DFT results

## YGaO2Se in P4mm
TASK results
calculated band gap: 2.39 eV